Computed values

- Al(111) (clean surface), ordered monolayer of the carboxylic acid C13H10O2 (R-COOH → RCOO* + ½ H2, R = biphenyl-4-yl), 2-molecule cell, 4.15 molecules/nm²: r²SCAN+rVV10 on rev-vdW-DF2 geometries (remark: not checked against measurements) work function of the surface without the monolayer 4.17 eV
- one Ta atom on free-standing monolayer 1H-MoSe2 with two neighbouring empty Se columns, where it lands, in a periodic sheet of 77 atoms: r²SCAN+rVV10 highest occupied eigenvalue aligned to the electrostatic vacuum potential on the atom's side -5.17 eV, E_LUMO vs. vacuum level on the side with the atom -4.69 eV
- monoclinic O₂Zr (#14), Y_Zr center, charge 0, spin 1/2, about C1 symmetry, nucleus: Y with 7 O at 2.17 to 2.37 Å, part of the defect, 2.37 Å from the atom with the most spin: PBEsol on HSE06 geometries (remark: a lower, rearranged state exists; the isotropic part lacks core polarization) isotropic part of the ⁸⁹Y hyperfine tensor 2.57 MHz, ⁸⁹Y dipolar hyperfine coupling constant T (A∥ = A_iso + 2T) 0.05 MHz
- the aqueous cleavage of the Si-O bond of Si(CH2CH2CF3)(OH)2-OSiH3 (a cluster model of a low-k film or a silane's monolayer) by HF with H3O⁺, 3 further explicit waters, etchant at 1 mol/L, its parts already together, associative path: PBE0-D3(BJ)/SMD//B3LYP-D4 (remark: this method missed its lab check) free energy of the Si–O bond-breaking transition state TS4 relative to the isolated reactants at 25 °C 53.9 kJ mol⁻¹, Gibbs free energy change from the separated reactants to the product complex at 25 °C 20.0 kJ mol⁻¹
- electron-induced ion-pair dissociation of gaseous SiH(NiPr₂) into the SiH⁻ anion and a rearranged NiPr₂⁺ cation: CCSD(T)//ωB97X-D3(BJ) (remark: not checked against measurements) thermodynamic threshold energy at 0 K 7.49 eV
- Si(100)-(2×1), with one F on each dimer atom, surface Si atom (bonded to F and 2 Si, and to O of the adsorbate; 1.4 Å below the adsorbate-free surface's top heavy atom; one of 3 alike) beside reacted RuO4 (split into O2Ru (on Si) and 2 × O (on Si)), coverage 0.85 per nm²: r²SCAN ΔSCF on r²SCAN+rVV10 geometries (remark: its lab check passed, but had no case like this; other products may be lower) EB(Si 2p3/2) (adsorbate-free surface E_vac = 0, calibrated to one experimental line) 107.46 eV, Si 2p3/2 chemical shift referenced to the substrate's own Si 2p3/2 line 1.92 eV, Si 2p3/2 XPS shift due to initial-state effects, measured from the substrate's own peak 1.06 eV, final-state contribution to the Si 2p3/2 core-level shift relative to the substrate peak 0.86 eV
- α-cristobalite SiO2(101) with 4.9 single silanols per nm², reaction O-AlH2(NEtMe2)* + NH3 → O-AlH(NH2)(NEtMe2)* + H2 (co-reactant's ligand exchange; following O-H* + AlH3(NEtMe2) → O-AlH2(NEtMe2)* + H2; the grafted Al is bonded to one O of the surface), 1.63 nm² cell: transition-state theory on rev-vdW-DF2//r²SCAN+rVV10 (remark: r2SCAN+rVV10 missed its lab check on barriers; a lower path may exist) log10 of the number of barrier crossings per second per free site from the gas at 1 Torr and 100 °C 3.1, log10 of the number of barrier crossings per second per free site from the gas at 1 Torr and 200 °C 2.9, log10 of the number of barrier crossings per second per free site from the gas at 1 Torr and 300 °C 2.7, log10 of the number of barrier crossings per second per free site from the gas at 1 Torr and 400 °C 2.6, lg(k/s⁻¹) for passage over the barrier from the adsorbed state at 100 °C 4.8, lg(k/s⁻¹) for passage over the barrier from the adsorbed state at 200 °C 6.3
- GaN(0001) carrying 3 Cl per 4 outermost Ga, recoil ejection of Cl from the surface, 4.682 eV primary knock-on atom Cl, 0.24 Å deeper than the outermost atom, 2 Cl–Ga bonds to the slab, directed along the normal toward vacuum, 1.05 nm² cell, 0 K, one simulation: r²SCAN molecular dynamics (remark: the fragment may still share charge with the slab where its flight was stopped) displacement of Cl along the outward surface normal after 10.36 fs 0.51 Å, displacement of Cl along the outward surface normal after 22.76 fs 1.04 Å, displacement of Cl along the outward surface normal after 37.51 fs 1.57 Å, displacement of Cl along the outward surface normal after 54.27 fs 2.08 Å, displacement of Cl along the outward surface normal after 71.11 fs 2.51 Å, displacement of Cl along the outward surface normal after 93.56 fs 3.03 Å
- hexagonal BN, Mg_B-Si_B, at the measured lattice, charge +1, spin 1/2, about C1 symmetry, nucleus: Si with 4 N at 1.63 to 1.99 Å, part of the defect, 4.05 Å from the atom with the most spin: r²SCAN on HSE06 geometries atomic spin population (Voronoi partitioning) 0.010 electrons
- protonolysis reaction Zr(NH₂)₂F₂(g) + NH₃(g) → Zr(NH₂)₃F(g) + HF(g): collision-limit rate theory on PBE0-D3(BJ)//ωB97X-D3(BJ) (remark: the same calculation in ωB97M-V missed its lab check on rates; no saddle was found, and the real rate may be far lower) common logarithm of an upper bound on the second-order rate coefficient in cm³ molecule⁻¹ s⁻¹ at 100 °C in the infinite-pressure limit -25.6, common logarithm of an upper bound on the second-order rate coefficient in cm³ molecule⁻¹ s⁻¹ at 200 °C in the infinite-pressure limit -22.2, common logarithm of an upper bound on the second-order rate coefficient in cm³ molecule⁻¹ s⁻¹ at 300 °C in the infinite-pressure limit -19.9, common logarithm of an upper bound on the second-order rate coefficient in cm³ molecule⁻¹ s⁻¹ at 400 °C in the infinite-pressure limit -18.3
- sphalerite SeZn, Li_Zn-Hᵢ, charge 0, atom: Li with 3 Se at 2.39 to 2.40 Å, part of the defect: r²SCAN ΔSCF (remark: such values missed their lab check, which had only other elements) Li 1s core-level shift with respect to Li_Zn in the -1 charge state 0.98 eV, initial-state contribution to the Li 1s core-level shift relative to substitutional Li on the Zn site in charge state -1 0.95 eV, Li 1s XPS shift due to final-state effects (referenced to lithium substituting for zinc in the -1 charge state) 0.03 eV
- Al₂SiO₅-covered GaN(0001), N dangling bond (backed by three Ga) with S in place of the N (charge 0; 0.6 Å into the GaN from the interface at the N face (000-1) of GaN; nearest its centre are S at 0.0 Å, Ga at 2.2 Å and Ga at 2.2 Å) in a stack: PBEsol on HSE06 geometries (remark: atoms' shifts narrowly missed their lab check; one small model of the interface) average initial-state Ga 2p BE shift due to the defect for 2 atoms 2.2 Å from its center 0.21 eV, defect-induced initial-state ΔEB(Ga 2p) for one atom at a distance of 2.3 Å from the defect center 0.19 eV, defect-induced initial-state ΔEB(O 1s) for one atom at a distance of 2.8 Å from the defect center -0.19 eV, defect-induced initial-state ΔEB(O 1s) for one atom at a distance of 2.9 Å from the defect center -0.11 eV, defect-induced initial-state ΔEB(O 1s) for one atom at a distance of 3.1 Å from the defect center -0.08 eV, average initial-state N 1s BE shift due to the defect for 2 atoms 3.2 Å from its center -0.01 eV